optB88-vdW//rev-vdW-DF2 predicts that the surface reaction CCHCHCCC_ads → CCHCHCC_ads + C_ads over Ru(10-11) (remark: the same calculation in rev-vdW-DF2 missed its lab check) has an Ea from the adsorbed reactant of 1.28 eV.
r2SCAN+rVV10//rev-vdW-DF2 predicts that the reaction CH3NH* → CH3N* + H* on Mo(111) (remark: the same calculation in rev-vdW-DF2 missed its lab check) has an Ea from the adsorbed reactant of 1.07 eV.
RPBE//rev-vdW-DF2 predicts that the reaction cyclo[CH(O)CHCHCHCH]* → CHCHCHCHCHO* on Rh(111) has an Ea from the adsorbed reactant of 0.68 eV.
r2SCAN+rVV10//rev-vdW-DF2 gives CH3CH2CHC(ads) → CH2CH2CHC(ads) + H(ads) on the Ir(211) surface (remark: the same calculation in rev-vdW-DF2 missed its lab check) an Ea from the adsorbed reactant of 0.33 eV.